Simulation summary

formula & symmetry & case & theory & remark & E$_{surf}$ [J/m²] \\
\hline
(10-10)-oriented ordered Ta$_{0.5}$Nb$_{0.5}$N surface & P-6m2 & - & DFT (r2SCAN) & - & 2.98 \\
(321)-oriented La$_{2}$BaTe$_{4}$ surface & I-42d & - & r2SCAN+rVV10 & - & 0.64 \\
(311)-oriented W$_{17}$Ti$_{15}$ surface & Fm-3m & - & DFT (r2SCAN) & - & 2.91 \\
CsLa3P2Se2 & R-3m & (01-18) surface & DFT (r2SCAN) & - & 0.46 \\
Ac2MgHfSe6 & P21/c & (10-1) surface & r2SCAN+rVV10 & - & 0.77 \\
(10-1)-oriented AgLa$_{2}$SbO$_{6}$ surface & P2$_{1}$/c & - & DFT (r2SCAN) & - & 1.00 \\
Ca5MgWO6F6 & P1 & (100) surface & DFT (r2SCAN) & - & 0.72 \\
(31-1)-oriented Be$_{2}$Ge$_{2}$As$_{3}$P surface & C2 & - & DFT (r2SCAN) & may be polar & 1.07 \\
(001)-oriented SnIr$_{2}$Sc$_{3}$Cs surface & I4/mmm & - & DFT (r2SCAN) & - & 0.03 \\
(110)-oriented Cd$_{16}$AuGe$_{8}$Si$_{8}$P$_{31}$ surface & P1 & - & DFT (r2SCAN) & - & 0.75 \\
Nb2Fe2CoSi & Cmcm & (131) surface & DFT (r2SCAN) & - & 2.68 \\
(001)-oriented Ni$_{2}$MgAs$_{2}$ surface & I4/mmm & spin polarisation off & DFT (r2SCAN) & - & 0.35 \\